DFT results

Hf3ZrS4Se4 (space group Pm, #6), two-dimensional crystal, 1 layer thick; PET-MAD-S 1.6+D3(BJ) (machine-learned potential); cleavage energy 0.33 J/m²
Sb8Te3Se3 (space group C2/m); DFT (PBE); density 6.054 g/cm³; mean distance to the nearest neighbour 2.931 Å; lattice constant a 27.86 Å; lattice constant b 4.270 Å; lattice constant c 7.378 Å; β of the conventional cell 94.89 °
Ba6Sr6Pb4SO3 (space group Fmm2, #42); SevenNet-0 (machine-learned potential); volume 33.1 Å³ per atom
MnP-type nickel monosilicide; DFT (r2SCAN); density of states within about 0.2 eV of the Fermi level 0.245 states/eV per atom
RbNaH2O2 (space group Pm, #6), P replacing O (5-fold site), 1 in every 12, with +1% equibiaxial strain parallel to (001) in the ordered crystal's frame; DFT (PBE); lattice constant a 4.339 Å; lattice constant b 4.171 Å; lattice constant c 6.368 Å; mean distance from the doped site to its nearest neighbour 1.432 Å; change in volume per atom 4.523 %
Co4Al3Fe (space group Im-3m, #229); DFT (PBE); lattice constant a 5.696 Å
Cu2ScGaO4 (space group P-3m1, #164), neutral H in an interstitial position, periodic cell with 32 atoms; DFT (PBE); largest shift of a host atom 0.082 Å
ferroelectric lithium niobate (space group R3c, #161); DFT (r2SCAN); formation energy -2.80 eV per atom [expt.: formation enthalpy = -1365.2 kJ/mol (hexagonal, 298 K)]
(111) γ′-trinickel aluminide surface, thickness t = 4.1 Å; MEAM (force field); surface energy 1.65 J/m²
Sb6Se2Te7 (space group C2/m), sheet, 2 layers; DFT-LDA; calculated band gap 0.46 eV
SnGe7C4 (space group Cm, #8), Ga replacing C (site 2 of 4), 25% Ga-doped; DFT (PBEsol); lattice constant a 13.80 Å; lattice constant b 3.526 Å; lattice constant c 8.958 Å; mean distance from the doped site to its 4 nearest neighbours 2.356 Å; change in volume per atom 9.924 %
Cd2SSe (space group R-3m, #166), neutral Se antisite on the S site, 28-atom cell, chemical potentials of the pure elements; DFT (PBE); formation energy 0.07 eV
SnSi3Ge4 (space group P3m1, #156), neutral Ge-site vacancy (next to 1 Ge and 3 Sn), 32-atom cell, chemical potentials of the pure elements; DFT (PBE) (remark: doubtful: it includes the strain energy of another functional's geometry); formation energy 0.27 eV
silicon disulfide (SiS2) (space group P2_1/c, #14), two-dimensional crystal, 1 layer thick; PBEsol+D3; electron affinity 3.31 eV
NbCoPtSi2 (space group I-4m2, #119); DFT (PBEsol) (remark: doubtful); density of states within about 0.4 eV of the Fermi level 0.636 states/eV per atom
(110) RuIrNiCu surface (space group Pmm2, #25), thickness t = 8.7 Å; DFT (PBEsol) (remark: doubtful: it includes the strain energy of another functional's geometry); surface energy 2.42 J/m²
YSc2AlN4 (space group Pmm2, #25); DFT-LDA (remark: doubtful: it includes the strain energy of another functional's geometry); formation energy -1.95 eV per atom
face-centered cubic aluminum, Sn substitutional, 1 of 27 replaced; DFT (r2SCAN); density of states within about 0.4 eV of the Fermi level 0.419 states/eV per atom
MgAlInTiN4 (space group P3m1, #156); DFT (PBE); formation energy -0.70 eV per atom
(001) bcc molybdenum surface, thickness t = 9.5 Å; DFT (PBE); mean distance to the nearest neighbour 2.649 Å; distance between the film's outermost nuclei 7.585 Å; shortest distance between two atoms 2.624 Å
rhombohedral Sb2Se3 (space group R-3m); rev-vdW-DF2 (remark: doubtful: it includes the strain energy of another functional's geometry); formation energy -0.27 eV per atom [expt.: Sb2Se3 (Pnma): formation enthalpy = -30.5 kcal/mol (298 K, high-temperature calorimetry)]
Sn3SiO8 (space group C2/m, #12); PBEsol+D3; volume 11.1 Å³ per atom
ferroelectric LiTaO3 (space group R3c), (11-20) surface, 5.1 Å film; DFT-LDA; mean distance to the nearest neighbour 1.852 Å; distance between the film's outermost nuclei 4.733 Å; shortest distance between two atoms 1.799 Å
LaYO2I2 (space group Imma, #74); MACE-MPA-0+D3(BJ) (machine-learned potential); volume 24.7 Å³ per atom
SnSi3S8 (space group C2, #5); DFT (r2SCAN) (remark: doubtful: it includes the strain energy of another functional's geometry); energy of mixing from SnS2 and SiS2 in the I-42d structure -4.531 meV/atom
hafnium titanate (HfTiO4) (space group P2_1, #4), (001) facet, thickness t = 5.1 Å; DFT (PBE); calculated smallest direct gap 2.939 eV
HfZrN2Cl2 (space group R3m, #160); DFT (PBEsol); calculated band gap 1.86 eV
(010) FeCoAs2 surface (space group Pmn2_1, #31), thickness t = 15.6 Å; DFT (PBEsol) (remark: doubtful); work function 4.79 eV
potassium zirconate (K2ZrO3) (space group Pnma, #62), Ba replacing K, 1 of 8 replaced; WC (remark: doubtful: it includes the strain energy of another functional's geometry); substitution energy 0.32 eV
CdMnTe2 (space group P3m1, #156); DFT (PBEsol) (remark: not the ground state); formation energy -0.13 eV per atom
(110) LaSO surface (space group Cmce, #64), thickness t = 8.2 Å; revPBE; electron affinity 1.38 eV
Ta2NbGe6 (space group C222, #21); SCAN (remark: doubtful: it includes the strain energy of another functional's geometry); energy of mixing from TaGe2 and NbGe2 in the P6222 structure -1.014 meV/atom